First-principles data

- neutral Ge atom interacting with a neutral Xe atom in vacuum, lowest electronic state found, the interaction energy over the bare nuclei's repulsion: scalar-relativistic r2SCAN (remark: not checked against measurements) V(r)/[Z₁Z₂e²/(4πε₀r)] at a separation of 0.3 Å 0.123, V(r)/[Z₁Z₂e²/(4πε₀r)] at a separation of 0.35 Å 0.0973, V(r)/[Z₁Z₂e²/(4πε₀r)] at a separation of 0.4 Å 0.0780, V(r)/[Z₁Z₂e²/(4πε₀r)] at a separation of 0.45 Å 0.0618, V(r)/[Z₁Z₂e²/(4πε₀r)] at a separation of 0.5 Å 0.0496, V(r)/[Z₁Z₂e²/(4πε₀r)] at a separation of 0.6 Å 0.0336
- neutral Be atom interacting with a neutral Ni atom in vacuum, lowest electronic state found, the interaction energy over the bare nuclei's repulsion: scalar-relativistic r2SCAN (remark: not checked against measurements) V(r)/[Z₁Z₂e²/(4πε₀r)] at a separation of 0.35 Å 0.138, V(r)/[Z₁Z₂e²/(4πε₀r)] at a separation of 0.4 Å 0.112, V(r)/[Z₁Z₂e²/(4πε₀r)] at a separation of 0.45 Å 0.0920, V(r)/[Z₁Z₂e²/(4πε₀r)] at a separation of 0.5 Å 0.0759, V(r)/[Z₁Z₂e²/(4πε₀r)] at a separation of 0.6 Å 0.0507, V(r)/[Z₁Z₂e²/(4πε₀r)] at a separation of 0.7 Å 0.0331
- an isolated pair of neutral V and Hf atoms, lowest electronic state found, the interaction energy over the bare nuclei's repulsion: scalar-relativistic r2SCAN (remark: not checked against measurements; r2SCAN's free V atom has a configuration that isn't the lowest in CCSD(T); lacks spin-orbit coupling, which matters here) V(r)/[Z₁Z₂e²/(4πε₀r)] at a separation of 1.6 Å 0.000198, V(r)/[Z₁Z₂e²/(4πε₀r)] at a separation of 1.8 Å -6.54e-05, V(r)/[Z₁Z₂e²/(4πε₀r)] at a separation of 2 Å -0.000151
- an isolated pair of neutral B and In atoms, lowest electronic state found, the interaction energy over the bare nuclei's repulsion: scalar-relativistic r2SCAN (remark: not checked against measurements) V(r)/[Z₁Z₂e²/(4πε₀r)] at a separation of 0.125 Å 0.395, V(r)/[Z₁Z₂e²/(4πε₀r)] at a separation of 0.15 Å 0.345, V(r)/[Z₁Z₂e²/(4πε₀r)] at a separation of 0.2 Å 0.272, V(r)/[Z₁Z₂e²/(4πε₀r)] at a separation of 0.25 Å 0.214, V(r)/[Z₁Z₂e²/(4πε₀r)] at a separation of 0.3 Å 0.169, V(r)/[Z₁Z₂e²/(4πε₀r)] at a separation of 0.35 Å 0.135
- an isolated pair of neutral Rb and W atoms, lowest electronic state found, the interaction energy over the bare nuclei's repulsion: scalar-relativistic r2SCAN (remark: not checked against measurements) V(r)/[Z₁Z₂e²/(4πε₀r)] at a separation of 0.8 Å 0.0116, V(r)/[Z₁Z₂e²/(4πε₀r)] at a separation of 0.9 Å 0.00816, V(r)/[Z₁Z₂e²/(4πε₀r)] at a separation of 1 Å 0.00575
- an isolated pair of neutral W and Pb atoms, lowest electronic state found, the interaction energy over the bare nuclei's repulsion: scalar-relativistic r2SCAN (remark: not checked against measurements) V(r)/[Z₁Z₂e²/(4πε₀r)] at a separation of 0.45 Å 0.0411, V(r)/[Z₁Z₂e²/(4πε₀r)] at a separation of 0.5 Å 0.0317, V(r)/[Z₁Z₂e²/(4πε₀r)] at a separation of 0.6 Å 0.0196, V(r)/[Z₁Z₂e²/(4πε₀r)] at a separation of 0.7 Å 0.0128, V(r)/[Z₁Z₂e²/(4πε₀r)] at a separation of 0.8 Å 0.00849, V(r)/[Z₁Z₂e²/(4πε₀r)] at a separation of 0.9 Å 0.00577
- an isolated pair of neutral Os atoms, lowest electronic state found, the interaction energy over the bare nuclei's repulsion: scalar-relativistic r2SCAN (remark: not checked against measurements) V(r)/[Z₁Z₂e²/(4πε₀r)] at a separation of 1 Å 0.00350
- neutral O atom interacting with a neutral Nb atom in vacuum, lowest electronic state found, the interaction energy over the bare nuclei's repulsion: scalar-relativistic r2SCAN (remark: not checked against measurements) V(r)/[Z₁Z₂e²/(4πε₀r)] at a separation of 0.45 Å 0.0867, V(r)/[Z₁Z₂e²/(4πε₀r)] at a separation of 0.5 Å 0.0717, V(r)/[Z₁Z₂e²/(4πε₀r)] at a separation of 0.6 Å 0.0489, V(r)/[Z₁Z₂e²/(4πε₀r)] at a separation of 0.7 Å 0.0320, V(r)/[Z₁Z₂e²/(4πε₀r)] at a separation of 0.8 Å 0.0202, V(r)/[Z₁Z₂e²/(4πε₀r)] at a separation of 0.9 Å 0.0124
- neutral Zr atom interacting with a neutral La atom in vacuum, lowest electronic state found, the interaction energy over the bare nuclei's repulsion: scalar-relativistic r2SCAN (remark: not checked against measurements; r2SCAN's free Zr atom has a configuration that isn't the lowest in CCSD(T); r2SCAN's free La atom has a configuration that isn't the lowest in CCSD(T)) V(r)/[Z₁Z₂e²/(4πε₀r)] at a separation of 1.8 Å 0.000339, V(r)/[Z₁Z₂e²/(4πε₀r)] at a separation of 2 Å 1.51e-05, V(r)/[Z₁Z₂e²/(4πε₀r)] at a separation of 2.2 Å -0.000123, V(r)/[Z₁Z₂e²/(4πε₀r)] at a separation of 2.4 Å -0.000182
- neutral Se atom interacting with a neutral Y atom in vacuum, lowest electronic state found, the interaction energy over the bare nuclei's repulsion: scalar-relativistic r2SCAN (remark: not checked against measurements) V(r)/[Z₁Z₂e²/(4πε₀r)] at a separation of 0.7 Å 0.0237, V(r)/[Z₁Z₂e²/(4πε₀r)] at a separation of 0.8 Å 0.0166, V(r)/[Z₁Z₂e²/(4πε₀r)] at a separation of 0.9 Å 0.0121, V(r)/[Z₁Z₂e²/(4πε₀r)] at a separation of 1 Å 0.00885, V(r)/[Z₁Z₂e²/(4πε₀r)] at a separation of 1.1 Å 0.00645, V(r)/[Z₁Z₂e²/(4πε₀r)] at a separation of 1.2 Å 0.00467
- neutral Y atom interacting with a neutral Xe atom in vacuum, lowest electronic state found, the interaction energy over the bare nuclei's repulsion: scalar-relativistic r2SCAN (remark: not checked against measurements) V(r)/[Z₁Z₂e²/(4πε₀r)] at a separation of 0.8 Å 0.0166, V(r)/[Z₁Z₂e²/(4πε₀r)] at a separation of 0.9 Å 0.0120, V(r)/[Z₁Z₂e²/(4πε₀r)] at a separation of 1 Å 0.00901, V(r)/[Z₁Z₂e²/(4πε₀r)] at a separation of 1.1 Å 0.00688, V(r)/[Z₁Z₂e²/(4πε₀r)] at a separation of 1.2 Å 0.00530, V(r)/[Z₁Z₂e²/(4πε₀r)] at a separation of 1.3 Å 0.00408
- neutral He atom interacting with a neutral Xe atom in vacuum, lowest electronic state found, the interaction energy over the bare nuclei's repulsion: scalar-relativistic r2SCAN (remark: this method missed its lab check on noble gases' repulsion below 80 eV) V(r)/[Z₁Z₂e²/(4πε₀r)] at a separation of 0.1 Å 0.464, V(r)/[Z₁Z₂e²/(4πε₀r)] at a separation of 0.125 Å 0.402, V(r)/[Z₁Z₂e²/(4πε₀r)] at a separation of 0.15 Å 0.354, V(r)/[Z₁Z₂e²/(4πε₀r)] at a separation of 0.2 Å 0.283, V(r)/[Z₁Z₂e²/(4πε₀r)] at a separation of 0.25 Å 0.227, V(r)/[Z₁Z₂e²/(4πε₀r)] at a separation of 0.3 Å 0.182
- neutral C atom interacting with a neutral Pt atom in vacuum, lowest electronic state found, the interaction energy over the bare nuclei's repulsion: scalar-relativistic r2SCAN (remark: not checked against measurements) V(r)/[Z₁Z₂e²/(4πε₀r)] at a separation of 0.2 Å 0.219, V(r)/[Z₁Z₂e²/(4πε₀r)] at a separation of 0.25 Å 0.168, V(r)/[Z₁Z₂e²/(4πε₀r)] at a separation of 0.3 Å 0.132, V(r)/[Z₁Z₂e²/(4πε₀r)] at a separation of 0.35 Å 0.104, V(r)/[Z₁Z₂e²/(4πε₀r)] at a separation of 0.4 Å 0.0822, V(r)/[Z₁Z₂e²/(4πε₀r)] at a separation of 0.45 Å 0.0660
- neutral Si atom interacting with a neutral Ir atom in vacuum, lowest electronic state found, the interaction energy over the bare nuclei's repulsion: scalar-relativistic r2SCAN (remark: not checked against measurements; lacks spin-orbit coupling, which matters here) V(r)/[Z₁Z₂e²/(4πε₀r)] at a separation of 0.9 Å 0.0109, V(r)/[Z₁Z₂e²/(4πε₀r)] at a separation of 1 Å 0.00752, V(r)/[Z₁Z₂e²/(4πε₀r)] at a separation of 1.1 Å 0.00503, V(r)/[Z₁Z₂e²/(4πε₀r)] at a separation of 1.2 Å 0.00330, V(r)/[Z₁Z₂e²/(4πε₀r)] at a separation of 1.3 Å 0.00209, V(r)/[Z₁Z₂e²/(4πε₀r)] at a separation of 1.4 Å 0.00122
- an isolated pair of neutral S and In atoms, lowest electronic state found, the interaction energy over the bare nuclei's repulsion: scalar-relativistic r2SCAN (remark: not checked against measurements) V(r)/[Z₁Z₂e²/(4πε₀r)] at a separation of 0.25 Å 0.184, V(r)/[Z₁Z₂e²/(4πε₀r)] at a separation of 0.3 Å 0.148, V(r)/[Z₁Z₂e²/(4πε₀r)] at a separation of 0.35 Å 0.119, V(r)/[Z₁Z₂e²/(4πε₀r)] at a separation of 0.4 Å 0.0952, V(r)/[Z₁Z₂e²/(4πε₀r)] at a separation of 0.5 Å 0.0636, V(r)/[Z₁Z₂e²/(4πε₀r)] at a separation of 0.6 Å 0.0448
- neutral Na atom interacting with a neutral Mg atom in vacuum, lowest electronic state found, the interaction energy over the bare nuclei's repulsion: scalar-relativistic r2SCAN (remark: not checked against measurements) V(r)/[Z₁Z₂e²/(4πε₀r)] at a separation of 0.8 Å 0.0397, V(r)/[Z₁Z₂e²/(4πε₀r)] at a separation of 0.9 Å 0.0273, V(r)/[Z₁Z₂e²/(4πε₀r)] at a separation of 1 Å 0.0190, V(r)/[Z₁Z₂e²/(4πε₀r)] at a separation of 1.1 Å 0.0137, V(r)/[Z₁Z₂e²/(4πε₀r)] at a separation of 1.2 Å 0.0102, V(r)/[Z₁Z₂e²/(4πε₀r)] at a separation of 1.3 Å 0.00787
- an isolated pair of neutral O and Bi atoms, lowest electronic state found, the interaction energy over the bare nuclei's repulsion: scalar-relativistic r2SCAN (remark: not checked against measurements) V(r)/[Z₁Z₂e²/(4πε₀r)] at a separation of 0.5 Å 0.0557, V(r)/[Z₁Z₂e²/(4πε₀r)] at a separation of 0.6 Å 0.0375, V(r)/[Z₁Z₂e²/(4πε₀r)] at a separation of 0.7 Å 0.0257, V(r)/[Z₁Z₂e²/(4πε₀r)] at a separation of 0.8 Å 0.0178
- neutral Ga atom interacting with a neutral Pd atom in vacuum, lowest electronic state found, the interaction energy over the bare nuclei's repulsion: scalar-relativistic r2SCAN (remark: not checked against measurements) V(r)/[Z₁Z₂e²/(4πε₀r)] at a separation of 0.7 Å 0.0219, V(r)/[Z₁Z₂e²/(4πε₀r)] at a separation of 0.8 Å 0.0152, V(r)/[Z₁Z₂e²/(4πε₀r)] at a separation of 0.9 Å 0.0107, V(r)/[Z₁Z₂e²/(4πε₀r)] at a separation of 1 Å 0.00753, V(r)/[Z₁Z₂e²/(4πε₀r)] at a separation of 1.1 Å 0.00521, V(r)/[Z₁Z₂e²/(4πε₀r)] at a separation of 1.2 Å 0.00349
- neutral He atom interacting with a neutral As atom in vacuum, lowest electronic state found, the interaction energy over the bare nuclei's repulsion: scalar-relativistic r2SCAN (remark: not checked against measurements) V(r)/[Z₁Z₂e²/(4πε₀r)] at a separation of 0.7 Å 0.0417, V(r)/[Z₁Z₂e²/(4πε₀r)] at a separation of 0.8 Å 0.0289, V(r)/[Z₁Z₂e²/(4πε₀r)] at a separation of 0.9 Å 0.0201, V(r)/[Z₁Z₂e²/(4πε₀r)] at a separation of 1 Å 0.0141, V(r)/[Z₁Z₂e²/(4πε₀r)] at a separation of 1.1 Å 0.0102, V(r)/[Z₁Z₂e²/(4πε₀r)] at a separation of 1.2 Å 0.00771
- neutral S atom interacting with a neutral Zn atom in vacuum, lowest electronic state found, the interaction energy over the bare nuclei's repulsion: scalar-relativistic r2SCAN (remark: not checked against measurements) V(r)/[Z₁Z₂e²/(4πε₀r)] at a separation of 1.1 Å 0.00640, V(r)/[Z₁Z₂e²/(4πε₀r)] at a separation of 1.2 Å 0.00441, V(r)/[Z₁Z₂e²/(4πε₀r)] at a separation of 1.3 Å 0.00291, V(r)/[Z₁Z₂e²/(4πε₀r)] at a separation of 1.4 Å 0.00179, V(r)/[Z₁Z₂e²/(4πε₀r)] at a separation of 1.5 Å 0.000978, V(r)/[Z₁Z₂e²/(4πε₀r)] at a separation of 1.6 Å 0.000399
- neutral H atom interacting with a neutral Ag atom in vacuum, lowest electronic state found, the interaction energy over the bare nuclei's repulsion: scalar-relativistic r2SCAN (remark: not checked against measurements) V(r)/[Z₁Z₂e²/(4πε₀r)] at a separation of 0.05 Å 0.653, V(r)/[Z₁Z₂e²/(4πε₀r)] at a separation of 0.07 Å 0.571, V(r)/[Z₁Z₂e²/(4πε₀r)] at a separation of 0.1 Å 0.475, V(r)/[Z₁Z₂e²/(4πε₀r)] at a separation of 0.125 Å 0.410, V(r)/[Z₁Z₂e²/(4πε₀r)] at a separation of 0.15 Å 0.357, V(r)/[Z₁Z₂e²/(4πε₀r)] at a separation of 0.2 Å 0.280
- neutral Ta atom interacting with a neutral Ir atom in vacuum, lowest electronic state found, the interaction energy over the bare nuclei's repulsion: scalar-relativistic r2SCAN (remark: not checked against measurements; lacks spin-orbit coupling, which matters here) V(r)/[Z₁Z₂e²/(4πε₀r)] at a separation of 1.1 Å 0.00224, V(r)/[Z₁Z₂e²/(4πε₀r)] at a separation of 1.2 Å 0.00146, V(r)/[Z₁Z₂e²/(4πε₀r)] at a separation of 1.3 Å 0.000922, V(r)/[Z₁Z₂e²/(4πε₀r)] at a separation of 1.4 Å 0.000552, V(r)/[Z₁Z₂e²/(4πε₀r)] at a separation of 1.5 Å 0.000299, V(r)/[Z₁Z₂e²/(4πε₀r)] at a separation of 1.6 Å 0.000127
- neutral H atom interacting with a neutral Ta atom in vacuum, lowest electronic state found, the interaction energy over the bare nuclei's repulsion: scalar-relativistic r2SCAN (remark: not checked against measurements; lacks spin-orbit coupling, which matters here) V(r)/[Z₁Z₂e²/(4πε₀r)] at a separation of 0.45 Å 0.0743, V(r)/[Z₁Z₂e²/(4πε₀r)] at a separation of 0.5 Å 0.0609, V(r)/[Z₁Z₂e²/(4πε₀r)] at a separation of 0.6 Å 0.0412, V(r)/[Z₁Z₂e²/(4πε₀r)] at a separation of 0.7 Å 0.0280, V(r)/[Z₁Z₂e²/(4πε₀r)] at a separation of 0.8 Å 0.0190, V(r)/[Z₁Z₂e²/(4πε₀r)] at a separation of 0.9 Å 0.0126
- neutral He atom interacting with a neutral Rh atom in vacuum, lowest electronic state found, the interaction energy over the bare nuclei's repulsion: scalar-relativistic r2SCAN (remark: not checked against measurements) V(r)/[Z₁Z₂e²/(4πε₀r)] at a separation of 0.07 Å 0.571, V(r)/[Z₁Z₂e²/(4πε₀r)] at a separation of 0.1 Å 0.474, V(r)/[Z₁Z₂e²/(4πε₀r)] at a separation of 0.125 Å 0.409, V(r)/[Z₁Z₂e²/(4πε₀r)] at a separation of 0.15 Å 0.355, V(r)/[Z₁Z₂e²/(4πε₀r)] at a separation of 0.2 Å 0.278, V(r)/[Z₁Z₂e²/(4πε₀r)] at a separation of 0.25 Å 0.226
- an isolated pair of neutral In and Ir atoms, lowest electronic state found, the interaction energy over the bare nuclei's repulsion: scalar-relativistic r2SCAN (remark: not checked against measurements) V(r)/[Z₁Z₂e²/(4πε₀r)] at a separation of 0.9 Å 0.00767, V(r)/[Z₁Z₂e²/(4πε₀r)] at a separation of 1 Å 0.00537
- neutral F atom interacting with a neutral Se atom in vacuum, lowest electronic state found, the interaction energy over the bare nuclei's repulsion: scalar-relativistic r2SCAN (remark: not checked against measurements) V(r)/[Z₁Z₂e²/(4πε₀r)] at a separation of 0.15 Å 0.347, V(r)/[Z₁Z₂e²/(4πε₀r)] at a separation of 0.2 Å 0.267, V(r)/[Z₁Z₂e²/(4πε₀r)] at a separation of 0.25 Å 0.214, V(r)/[Z₁Z₂e²/(4πε₀r)] at a separation of 0.3 Å 0.170, V(r)/[Z₁Z₂e²/(4πε₀r)] at a separation of 0.35 Å 0.134, V(r)/[Z₁Z₂e²/(4πε₀r)] at a separation of 0.4 Å 0.107
- neutral F atom interacting with a neutral Co atom in vacuum, lowest electronic state found, the interaction energy over the bare nuclei's repulsion: scalar-relativistic r2SCAN (remark: not checked against measurements; r2SCAN's free Co atom has a configuration that isn't the lowest in CCSD(T)) V(r)/[Z₁Z₂e²/(4πε₀r)] at a separation of 1.3 Å 0.000255, V(r)/[Z₁Z₂e²/(4πε₀r)] at a separation of 1.4 Å -0.000809, V(r)/[Z₁Z₂e²/(4πε₀r)] at a separation of 1.5 Å -0.00154
- neutral Mg atom interacting with a neutral Pd atom in vacuum, lowest electronic state found, the interaction energy over the bare nuclei's repulsion: scalar-relativistic r2SCAN (remark: not checked against measurements) V(r)/[Z₁Z₂e²/(4πε₀r)] at a separation of 0.2 Å 0.253, V(r)/[Z₁Z₂e²/(4πε₀r)] at a separation of 0.25 Å 0.194, V(r)/[Z₁Z₂e²/(4πε₀r)] at a separation of 0.3 Å 0.153, V(r)/[Z₁Z₂e²/(4πε₀r)] at a separation of 0.35 Å 0.124, V(r)/[Z₁Z₂e²/(4πε₀r)] at a separation of 0.4 Å 0.102, V(r)/[Z₁Z₂e²/(4πε₀r)] at a separation of 0.45 Å 0.0824
- neutral P atom interacting with a neutral Ir atom in vacuum, lowest electronic state found, the interaction energy over the bare nuclei's repulsion: scalar-relativistic r2SCAN (remark: not checked against measurements; lacks spin-orbit coupling, which matters here) V(r)/[Z₁Z₂e²/(4πε₀r)] at a separation of 0.9 Å 0.0107, V(r)/[Z₁Z₂e²/(4πε₀r)] at a separation of 1 Å 0.00727, V(r)/[Z₁Z₂e²/(4πε₀r)] at a separation of 1.1 Å 0.00486, V(r)/[Z₁Z₂e²/(4πε₀r)] at a separation of 1.2 Å 0.00316, V(r)/[Z₁Z₂e²/(4πε₀r)] at a separation of 1.3 Å 0.00194, V(r)/[Z₁Z₂e²/(4πε₀r)] at a separation of 1.4 Å 0.00108
- free pair of neutral rhodium atoms, lowest electronic state found, the interaction energy over the bare nuclei's repulsion: scalar-relativistic r2SCAN (remark: not checked against measurements) V(r)/[Z₁Z₂e²/(4πε₀r)] at a separation of 1.4 Å 0.00122, V(r)/[Z₁Z₂e²/(4πε₀r)] at a separation of 1.5 Å 0.000729, V(r)/[Z₁Z₂e²/(4πε₀r)] at a separation of 1.6 Å 0.000388, V(r)/[Z₁Z₂e²/(4πε₀r)] at a separation of 1.8 Å 1.95e-05, V(r)/[Z₁Z₂e²/(4πε₀r)] at a separation of 2 Å -0.000135, V(r)/[Z₁Z₂e²/(4πε₀r)] at a separation of 2.2 Å -0.000187
- neutral Sr atom interacting with a neutral Pt atom in vacuum, lowest electronic state found, the interaction energy over the bare nuclei's repulsion: scalar-relativistic r2SCAN (remark: not checked against measurements; lacks spin-orbit coupling, which matters here) V(r)/[Z₁Z₂e²/(4πε₀r)] at a separation of 1.1 Å 0.00378, V(r)/[Z₁Z₂e²/(4πε₀r)] at a separation of 1.2 Å 0.00256, V(r)/[Z₁Z₂e²/(4πε₀r)] at a separation of 1.3 Å 0.00172, V(r)/[Z₁Z₂e²/(4πε₀r)] at a separation of 1.4 Å 0.00112, V(r)/[Z₁Z₂e²/(4πε₀r)] at a separation of 1.5 Å 0.000705, V(r)/[Z₁Z₂e²/(4πε₀r)] at a separation of 1.6 Å 0.000411
- neutral Hf atom interacting with a neutral W atom in vacuum, lowest electronic state found, the interaction energy over the bare nuclei's repulsion: scalar-relativistic r2SCAN (remark: not checked against measurements; lacks spin-orbit coupling, which matters here) V(r)/[Z₁Z₂e²/(4πε₀r)] at a separation of 1.8 Å 2.16e-05, V(r)/[Z₁Z₂e²/(4πε₀r)] at a separation of 2 Å -5.64e-05, V(r)/[Z₁Z₂e²/(4πε₀r)] at a separation of 2.2 Å -8.37e-05